First-principles data

Crystal, System, Functional, Remark, Overall charge on the molecule by Bader partitioning [e], Internuclear distance of the molecule's bond [angstrom], Largest atomic displacement u_max (glass atoms only) [angstrom], Strain energy of the glass network [eV]
GeS₂ with an amorphous structure, "one H2 molecule, at one cell's bottleneck, centred 2.47 Å from the nearest atom of the undisturbed glass, closest contact H to S 2.48 Å, at the transition state", r2SCAN+rVV10, a learned potential made the glass, -0.02, 0.746, 0.40, 0.12